First-principles data

r2SCAN+rVV10 gives trigonal HgPdCl6 (space group P-31c, #163) a mean Bader basin volume V_Bader of Hg of 20.1 Å3, a mean Bader basin volume V_Bader of Pd of 12.6 Å3 and a mean Bader basin volume V_Bader of Cl of 27.8 Å3. r2SCAN+rVV10 gives triclinic C10H4Br4N2 (space group P-1, #2) a mean Bader basin volume V_Bader of C of 9.6 Å3, a mean Bader basin volume V_Bader of H of 6.4 Å3, a mean Bader basin volume V_Bader of N of 16.5 Å3 and a mean Bader basin volume V_Bader of Br of 34.0 Å3. r2SCAN predicts that monoclinic BaAuF6 (space group C2/m, #12) has a mean Bader basin volume V_Bader of Ba of 26.1 Å3, a mean Bader basin volume V_Bader of Au of 13.7 Å3 and a mean Bader basin volume V_Bader of F of 15.6 Å3. r2SCAN predicts that monoclinic Ca3Ag4Sn2 (space group C2/m, #12) has a mean Bader basin volume V_Bader of Ca of 14.8 Å3, a mean Bader basin volume V_Bader of Ag of 27.7 Å3 and a mean Bader basin volume V_Bader of Sn of 32.0 Å3. r2SCAN predicts that CaScH5 (space group C2/c) has a mean Bader basin volume V_Bader of Ca of 13.1 Å3, a mean Bader basin volume V_Bader of Sc of 10.0 Å3 and a mean Bader basin volume V_Bader of H of 9.4 Å3. r2SCAN predicts that tetragonal Ni2Pd9Pt (space group P4/mmm, #123) has a mean Bader basin volume V_Bader of Ni of 11.2 Å3, a mean Bader basin volume V_Bader of Pd of 14.9 Å3 and a mean Bader basin volume V_Bader of Pt of 16.9 Å3. r2SCAN predicts that CaLa6Mg2 (space group C2/m) has a mean Bader basin volume V_Bader of Ca of 19.0 Å3, a mean Bader basin volume V_Bader of La of 38.4 Å3 and a mean Bader basin volume V_Bader of Mg of 35.2 Å3. r2SCAN predicts that WMo2 (space group Cmmm) has a mean Bader basin volume V_Bader of W of 16.7 Å3 and a mean Bader basin volume V_Bader of Mo of 15.3 Å3. r2SCAN gives orthorhombic Nd2Ti3O8Cl2 (space group Pbcn, #60) a mean Bader basin volume V_Bader of Nd of 16.6 Å3, a mean Bader basin volume V_Bader of Ti of 7.0 Å3, a mean Bader basin volume V_Bader of O of 13.7 Å3 and a mean Bader basin volume V_Bader of Cl of 25.9 Å3. r2SCAN gives hexagonal MnCoSi (space group P-62m, #189) a mean Bader basin volume V_Bader of Mn of 10.6 Å3, a mean Bader basin volume V_Bader of Co of 12.2 Å3 and a mean Bader basin volume V_Bader of Si of 13.3 Å3. r2SCAN predicts that tetragonal Ba2Pd3CuGa4 (space group P-4m2, #115) has a mean Bader basin volume V_Bader of Ba of 25.1 Å3, a mean Bader basin volume V_Bader of Pd of 23.6 Å3, a mean Bader basin volume V_Bader of Cu of 17.5 Å3 and a mean Bader basin volume V_Bader of Ga of 18.1 Å3. r2SCAN predicts that tetragonal Mn3Pd12Sn (space group P4/mmm, #123) has a mean Bader basin volume V_Bader of Mn of 10.9 Å3, a mean Bader basin volume V_Bader of Pd of 16.2 Å3 and a mean Bader basin volume V_Bader of Sn of 15.2 Å3.